Computed values

- P/Ti5Si3(0001) (Si–Ti-terminated surface), 2.1 P atoms/nm², most stable site: rev-vdW-DF2 height of P above the clean surface's top atoms 1.44 Å, distance from P to the nearest Ti 2.35 Å, distance from P to the nearest Si 2.45 Å, Bader charge of P -1.05 e